Simulation summary

1. Ti3Re2AlB4 in P63/mmc: r2SCAN mass per unit volume 8.66 g/cc, cohesive energy 6.40 eV atom⁻¹, density of states at the Fermi level 0.501 per eV per atom
2. orthorhombic Al6Ag2AsP3S4 in Pmc21: r2SCAN mass per unit volume 3.29 g/cc, formation energy ΔEcp relative to the most competing phases 27 meV per atom, cohesive energy 4.06 eV atom⁻¹
3. CdAl2Te4 in I-42m: r2SCAN mass per unit volume 4.90 g/cc, formation energy ΔEcp relative to the most competing phases 17 meV per atom, cohesive energy 3.04 eV atom⁻¹ [measured: CdAl2Te4 (defect chalcopyrite or defect stannite): density = 5.1 g/cm³ (298 K)]
4. hexagonal Ga2Au6Cu in P-62m: r2SCAN mass per unit volume 15.51 g/cc, formation energy ΔEcp relative to the most competing phases 44 meV per atom, cohesive energy 3.42 eV atom⁻¹, density of states at the Fermi level 0.20 per eV per atom
5. rhombohedral Sn3ScAg4Te8 in R-3m: r2SCAN mass per unit volume 6.99 g/cc, formation energy ΔEcp relative to the most competing phases 19 meV per atom, cohesive energy 3.08 eV atom⁻¹, density of states at the Fermi level 0.18 per eV per atom
6. monoclinic Y2Lu8LiNa4CsO18 in C2/m: r2SCAN mass per unit volume 6.69 g/cc, cohesive energy 6.20 eV atom⁻¹
7. orthorhombic FeMn3 in Pmmm: r2SCAN mass per unit volume 6.92 g/cc, formation energy ΔEcp relative to the most competing phases 40 meV per atom, cohesive energy 3.55 eV atom⁻¹, density of states at the Fermi level 0.66 per eV per atom
8. cubic Ru7Ti4As6 in Im-3m: revTPSS mass per unit volume 8.98 g/cc, density of states at the Fermi level 0.65 per eV per atom
9. Hf3C2Sb2 in R-3m: r2SCAN mass per unit volume 10.00 g/cc, formation energy ΔEcp relative to the most competing phases 2 meV per atom, cohesive energy 6.45 eV atom⁻¹, density of states at the Fermi level 0.17 per eV per atom
10. triclinic Nb3Al2SeI13 in P1: r2SCAN+rVV10 mass per unit volume 4.84 g/cc, formation energy ΔEcp relative to the most competing phases 20 meV per atom, cohesive energy 3.32 eV atom⁻¹
11. tetragonal Os4Ac3Ge13 in I-4m2: r2SCAN mass per unit volume 9.71 g/cc, formation energy ΔEcp relative to the most competing phases 162 meV per atom, cohesive energy 4.91 eV atom⁻¹, density of states at the Fermi level 0.27 per eV per atom
12. tetragonal Mo5Ge3 in I4/mcm: r2SCAN mass per unit volume 9.64 g/cc, formation energy ΔEcp relative to the most competing phases 47 meV per atom, cohesive energy 5.08 eV atom⁻¹, density of states at the Fermi level 0.53 per eV per atom
13. hexagonal Al9Ir2Cs in P6/mmm: BEEF-vdW mass per unit volume 5.25 g/cc, density of states at the Fermi level 0.23 per eV per atom
14. tetragonal Cu2Ni3 in I4/mmm: r2SCAN mass per unit volume 9.26 g/cc, formation energy ΔEcp relative to the most competing phases 10 meV per atom, cohesive energy 4.34 eV atom⁻¹, density of states at the Fermi level 0.80 per eV per atom
15. monoclinic RbOsP2O8 in C2/m: r2SCAN mass per unit volume 4.36 g/cc, formation energy ΔEcp relative to the most competing phases -2 meV per atom, cohesive energy 5.21 eV atom⁻¹
16. trigonal GaHgLiF6 in P-31c: r2SCAN+rVV10 mass per unit volume 5.98 g/cc, formation energy ΔEcp relative to the most competing phases 3 meV per atom, cohesive energy 3.78 eV atom⁻¹
17. orthorhombic InCdBr3 in Pnma: r2SCAN+rVV10 mass per unit volume 5.27 g/cc, formation energy ΔEcp relative to the most competing phases -1 meV per atom, cohesive energy 2.61 eV atom⁻¹
18. hexagonal Pb3Zr6C4 in P-6m2: r2SCAN mass per unit volume 8.67 g/cc, formation energy ΔEcp relative to the most competing phases 34 meV per atom, cohesive energy 6.41 eV atom⁻¹, density of states at the Fermi level 0.23 per eV per atom
19. rhombohedral AlAu2O2 in R-3m: r2SCAN mass per unit volume 12.00 g/cc, formation energy ΔEcp relative to the most competing phases 25 meV per atom, cohesive energy 4.88 eV atom⁻¹, density of states at the Fermi level 0.40 per eV per atom
20. triclinic NaHTeOF6 in P1: r2SCAN+rVV10 mass per unit volume 3.34 g/cc, formation energy ΔEcp relative to the most competing phases 29 meV per atom, cohesive energy 3.53 eV atom⁻¹
21. monoclinic Ta3YN6 in P21/m: r2SCAN mass per unit volume 10.47 g/cc, formation energy ΔEcp relative to the most competing phases 58 meV per atom, cohesive energy 7.05 eV atom⁻¹
22. cubic ordered In0.875Al0.125As in F-43m: r2SCAN+rVV10 mass per unit volume 5.42 g/cc, formation energy ΔEcp relative to the most competing phases 8 meV per atom, cohesive energy 3.30 eV atom⁻¹
23. CsKSe2 in Pmc21: r2SCAN+rVV10 mass per unit volume 4.05 g/cc, formation energy ΔEcp relative to the most competing phases 24 meV per atom, cohesive energy 2.89 eV atom⁻¹
24. monoclinic BiHf6Mg29N4 in P2/m: r2SCAN mass per unit volume 4.11 g/cc, formation energy ΔEcp relative to the most competing phases 32 meV per atom, cohesive energy 3.12 eV atom⁻¹, density of states at the Fermi level 0.35 per eV per atom